Computed values

crystal	symmetry	system	method	remark	result
Cd6S5Te	P3m1	neutral Cd vacancy (site 3 of 6), 36-atom cell	GGA-PBE	doubtful: the moment doesn't fit the electron count, so bands are partly filled on this k-mesh	cell spin magnetic moment 1.006 Bohr magnetons; maximum local spin moment 0.129 Bohr magnetons
tetragonal BaSrNb2O6	P4/mmm, #123	-	GGA-PBE	-	mean density of states in a window of roughly ±0.4 eV centred on E_F 0.257 states/eV per atom